Computed values

| compound | symmetry | method | remark | result |
|---|---|---|---|---|
| ordered Sn0.25Si0.5Ge0.25Se2 | C2 | GGA-PBEsol | - | harmonic mean of the directional hole effective masses 0.481 m_e; arithmetic mean of the Voigt and Reuss shear moduli 11.50 GPa; VRH-averaged elastic modulus E 28.58 GPa; maximum zone-centre vibrational frequency of the computational cell 446.9 cm^-1; mixing energy relative to SnGe3Se8 and SnSi3Se8 in the C2 structure -5.241 meV per atom; Poisson's ratio (Hill) 0.243 |
| W3SeO12 | R-3 | r²SCAN | doubtful | harmonic mean of the directional hole effective masses 3.583 m_e |